Calculated properties

r²SCAN+rVV10 shifted to the HSE06 gap gives K2ZrAs2S6 (P-3) a refractive index at long wavelengths of 2.49, an electronic permittivity of 6.21, a refractive index at 589 nm of 2.81, a birefringence at long wavelengths of 0.377, a birefringence at 589 nm of 0.612 and an onset of direct absorption at 1 per μm of 2.68 eV.

r²SCAN+U shifted to the HSE06 gap gives CoCrF6 (P-1) a refractive index at long wavelengths of 1.78, an electronic permittivity of 3.15, a refractive index at 589 nm of 1.95, a birefringence at long wavelengths of 0.068, a birefringence at 589 nm of 0.123 and an onset of direct absorption at 1 per μm of 2.60 eV.

r²SCAN+U shifted to the HSE06 gap gives Cs2RbWF6 (Fm-3m) a refractive index at long wavelengths of 1.56, an electronic permittivity of 2.42, a refractive index at 589 nm of 1.57, a Abbe number of 60, an onset of direct absorption at 1 per μm of 5.42 eV and a calculated onset above band gap of 2.66 eV.

r²SCAN+U+rVV10 shifted to the HSE06 gap gives TlMnNpCl6 (P-31c) a refractive index at long wavelengths of 1.77, an electronic permittivity of 3.13, a refractive index at 589 nm of 1.80, a birefringence at long wavelengths of 0.042, a birefringence at 589 nm of 0.050 and a Abbe number of 34.

r²SCAN+U shifted to the HSE06 gap gives BaCo3V2O8(OH)2 (R-3m) a refractive index at long wavelengths of 2.02, an electronic permittivity of 4.09, a refractive index at 589 nm of 2.09, a birefringence at long wavelengths of 0.045, a birefringence at 589 nm of 0.040 and a Abbe number of 21.

r²SCAN+U shifted to the HSE06 gap predicts that Rb2Cr2O(AsO4)2 (Pnma) has a refractive index at long wavelengths of 1.75, an electronic permittivity of 3.08, a refractive index at 589 nm of 1.78, a birefringence at long wavelengths of 0.031, a birefringence at 589 nm of 0.036 and a Abbe number of 40.

r²SCAN+rVV10 shifted to the HSE06 gap gives Rb2NpS3 (C2/m) a refractive index at long wavelengths of 2.12, an electronic permittivity of 4.49, a refractive index at 589 nm of 2.25, a birefringence at long wavelengths of 0.143, a birefringence at 589 nm of 0.247 and an onset of direct absorption at 1 per μm of 2.61 eV.

r²SCAN shifted to the HSE06 gap gives BaCu8Mg2V6O26 (Pm) a refractive index at long wavelengths of 2.09, an electronic permittivity of 4.37, a refractive index at 589 nm of 2.17, a birefringence at long wavelengths of 0.117, a birefringence at 589 nm of 0.123 and a Abbe number of 17.

r²SCAN+rVV10 shifted to the HSE06 gap predicts that C6H8IN3O2 (P-1) has a refractive index at long wavelengths of 1.83, an electronic permittivity of 3.36, a refractive index at 589 nm of 1.91, a birefringence at long wavelengths of 0.407, a birefringence at 589 nm of 0.513 and a Abbe number of 13.

r²SCAN shifted to the HSE06 gap predicts that Fr2LiPd3F12 (R-3m) has a refractive index at long wavelengths of 1.88, an electronic permittivity of 3.54, a refractive index at 589 nm of 2.13, a birefringence at long wavelengths of 0.224, a birefringence at 589 nm of 0.551 and an onset of direct absorption at 1 per μm of 2.30 eV.

r²SCAN+rVV10 shifted to the HSE06 gap gives K2Au2ThTe4 (C2/m) a refractive index at long wavelengths of 2.90, an electronic permittivity of 8.39, a refractive index at 589 nm of 3.56, a birefringence at long wavelengths of 0.299, a birefringence at 589 nm of 0.751 and an onset of direct absorption at 1 per μm of 1.47 eV.

r²SCAN+U shifted to the HSE06 gap gives AgNiCl2F3 (C2/c) a refractive index at long wavelengths of 2.40, an electronic permittivity of 5.77, a refractive index at 589 nm of 2.77, a birefringence at long wavelengths of 1.000, a birefringence at 589 nm of 1.337 and an onset of direct absorption at 1 per μm of 1.64 eV.

r²SCAN+U shifted to the HSE06 gap predicts that CsAcCoO4 (P21/m) has a refractive index at long wavelengths of 1.89, an electronic permittivity of 3.59, a refractive index at 589 nm of 1.97, a birefringence at long wavelengths of 0.111, a birefringence at 589 nm of 0.133 and a Abbe number of 14.

r²SCAN+rVV10 shifted to the HSE06 gap gives RbBaDyBr6 (P-31c) a refractive index at long wavelengths of 1.72, an electronic permittivity of 2.94, a refractive index at 589 nm of 1.75, a birefringence at long wavelengths of 0.023, a birefringence at 589 nm of 0.025 and a Abbe number of 32.

r²SCAN+U+rVV10 shifted to the HSE06 gap gives TlMnCrI6 (P312) a refractive index at long wavelengths of 2.38, an electronic permittivity of 5.66, a refractive index at 589 nm of 2.55, a birefringence at long wavelengths of 0.008, a birefringence at 589 nm of 0.096 and an onset of direct absorption at 1 per μm of 1.50 eV.

r²SCAN+rVV10 shifted to the HSE06 gap predicts that TcH3C2O2Cl2 (P-1) has a refractive index at long wavelengths of 2.05, an electronic permittivity of 4.20, a refractive index at 589 nm of 2.16, a birefringence at long wavelengths of 0.436, a birefringence at 589 nm of 0.559 and a Abbe number of 10.

r²SCAN shifted to the HSE06 gap gives ZnAlCrS4 (Imma) a refractive index at long wavelengths of 2.57, an electronic permittivity of 6.63, a refractive index at 589 nm of 2.75, a birefringence at long wavelengths of 0.041, a birefringence at 589 nm of 0.045 and an onset of direct absorption at 1 per μm of 2.90 eV.

r²SCAN+rVV10 shifted to the HSE06 gap gives HgAsP (R3m) a refractive index at long wavelengths of 3.69, an electronic permittivity of 13.6, a refractive index at 589 nm of 4.64, a birefringence at long wavelengths of 0.411, a birefringence at 589 nm of 0.205 and an onset of direct absorption at 1 per μm of 1.57 eV.

r²SCAN+rVV10 shifted to the HSE06 gap predicts that C20H8Cl2N4O4 (P21/c) has a refractive index at long wavelengths of 1.94, an electronic permittivity of 3.74, a refractive index at 589 nm of 2.02, a birefringence at long wavelengths of 0.543, a birefringence at 589 nm of 0.637 and a Abbe number of 13.

r²SCAN shifted to the HSE06 gap predicts that Rb3Pr2PmO6 (C2/m) has a refractive index at long wavelengths of 1.86, an electronic permittivity of 3.45, a refractive index at 589 nm of 1.89, a birefringence at long wavelengths of 0.083, a birefringence at 589 nm of 0.090 and a Abbe number of 35.

r²SCAN+rVV10 shifted to the HSE06 gap predicts that FrAtBr2 (R-3m) has a refractive index at long wavelengths of 2.05, an electronic permittivity of 4.20, a refractive index at 589 nm of 2.16, a birefringence at long wavelengths of 0.697, a birefringence at 589 nm of 0.863 and an onset of direct absorption at 1 per μm of 3.03 eV.

r²SCAN+rVV10 shifted to the HSE06 gap gives Rb5OBrCl2 (Immm) a refractive index at long wavelengths of 1.58, an electronic permittivity of 2.51, a refractive index at 589 nm of 1.62, a birefringence at long wavelengths of 0.019, a birefringence at 589 nm of 0.024 and an onset of direct absorption at 1 per μm of 2.84 eV.

r²SCAN+rVV10 shifted to the HSE06 gap predicts that NiIn2Se4 (P1) has a refractive index at long wavelengths of 2.72, an electronic permittivity of 7.39, a refractive index at 589 nm of 3.17, a birefringence at long wavelengths of 0.173, a birefringence at 589 nm of 0.152 and an onset of direct absorption at 1 per μm of 1.83 eV.

r²SCAN shifted to the HSE06 gap + SOC predicts that Sr4BiI5 (C2/m) has a refractive index at long wavelengths of 2.12, an electronic permittivity of 4.49, a refractive index at 589 nm of 2.30, a birefringence at long wavelengths of 0.047, a birefringence at 589 nm of 0.044 and an onset of direct absorption at 1 per μm of 1.76 eV.